Computed values

crystal & space group & theory & CIE L* & CIELAB a* (+ red, − green) & CIELAB b* & colour coordinate C* (CIELAB) \\
\hline
Ca$_{2}$Pt$_{3}$Si & P6$_{3}$/mmc & r2SCAN meta-GGA & 78 & -1 & 9 & 9 \\
SrCa3Zn8 & P3m1 & r2SCAN meta-GGA & 86 & 0.00 & 0.00 & 1 \\
YNiAl & Pbcm & r2SCAN meta-GGA & 78 & 1 & 7 & 7 \\
BaInGa & P4/nmm & r2SCAN meta-GGA & 84 & -1 & 5 & 5 \\
Sc3Mg13 & Amm2 & r2SCAN meta-GGA & 86 & 0.00 & 4 & 4 \\
LaPd$_{2}$PtSi & I4mm & r2SCAN meta-GGA & 76 & 1 & 3 & 3 \\
BaPdGe2 & R-3m & r2SCAN meta-GGA & 71 & -1 & 6 & 6 \\
CaLa$_{4}$P$_{5}$ & Immm & r²SCAN+rVV10 & 59 & -1 & 1 & 1 \\
Hg2SeS & P-4m2 & r²SCAN+rVV10 & 62 & -2 & -1 & 3 \\
V3Te & Pm-3n & r2SCAN meta-GGA & 84 & 1 & 0.00 & 1 \\
La8Ga2Ge & C2/m & r2SCAN meta-GGA & 83 & -1 & 1 & 1 \\
Zr$_{2}$Bi & I4/mmm & r2SCAN meta-GGA & 73 & 3 & 5 & 6 \\
SrPd$_{2}$Sn & Pnma & r2SCAN meta-GGA & 77 & -2 & 2 & 3 \\
Y$_{2}$RhCu$_{3}$Ge$_{4}$ & P$\bar{4}$m2 & r2SCAN meta-GGA & 77 & 2 & -1 & 2 \\
V$_{2}$BC & Cmcm & r2SCAN meta-GGA & 78 & 3 & 6 & 7 \\
YInGe$_{2}$ & P4/mmm & r2SCAN meta-GGA & 86 & 3 & 3 & 4 \\
La$_{2}$IrAu & P2$_{1}$/m & r2SCAN meta-GGA & 74 & 0.00 & -3 & 3 \\
LaNi$_{2}$Ir & R3m & r2SCAN meta-GGA & 79 & 3 & 4 & 5 \\
Sr$_{2}$Ca$_{4}$Bi$_{3}$F$_{2}$ & I4/mmm & r²SCAN+rVV10 & 62 & -5 & -7 & 8 \\
Zr4GaP & P4/mcc & r2SCAN meta-GGA & 78 & 1 & 2 & 2 \\
Hf4Mn3Ru & P4/mmm & r2SCAN meta-GGA & 75 & 1 & -3 & 3 \\
ScNiPt4Ga2 & P4/mmm & r2SCAN meta-GGA & 78 & 0.00 & 3 & 3 \\
Sr2RhGa7 & P-4m2 & r2SCAN meta-GGA & 82 & -4 & 3 & 5 \\
YGeSe & P4/nmm & r2SCAN meta-GGA & 75 & 0.00 & 26 & 26 \\
AgSn$_{3}$Se$_{4}$ & Cmmm & r²SCAN+rVV10 & 77 & -1 & -2 & 2 \\
Ca2Pt3AgGa4 & P-4m2 & r2SCAN meta-GGA & 85 & 1 & 6 & 6 \\
shandite-type Rh$_{3}$Pb$_{2}$S$_{2}$ & - & r2SCAN meta-GGA & 72 & 4 & 0.00 & 4 \\
Ba$_{3}$Au$_{2}$In & P4/mmm & r2SCAN meta-GGA & 76 & -2 & 5 & 6 \\
CaRh$_{2}$In$_{9}$ & P6/mmm & r2SCAN meta-GGA & 85 & -1 & 2 & 2 \\
Sr$_{2}$PdCu$_{3}$Ga$_{4}$ & P$\bar{4}$m2 & r2SCAN meta-GGA & 89 & 0.00 & 8 & 8 \\
YRhGa$_{3}$ & Pm$\bar{3}$m & r2SCAN meta-GGA & 77 & -3 & 1 & 3 \\
Ca1 N2 Nb1 & No. 166 & r2SCAN meta-GGA & 60 & -9 & -9 & 13 \\